DFT results

formula; case; theory; remark; IP (surface with the higher vacuum level) [eV]; ionization energy of the surface with the lower vacuum level [eV]; electron affinity (E_vac − EC), higher-E_vac face [eV]; electron affinity (EA) on the lower-vacuum-level side [eV]; calculated band-gap energy (counting any surface states) [eV]
antipolar o-Hf₀.₅Zr₀.₅O₂ (201) film (Pbca, freestanding, 8 cation layers thick); indices defined for lattice constants 10.0, 5.2, 5.1 Å, hafnium and zirconium occupying alternate planes, double-sided adsorption with 3 H₂O per side in a 75 Å² cell; one-shot HSE06 on r2SCAN+rVV10 orbitals and geometries; "not checked against measurements; sensitive to the arrangement of H; the k-mesh can miss a band edge"; 7.90; 7.55; 2.20; 1.85; 5.7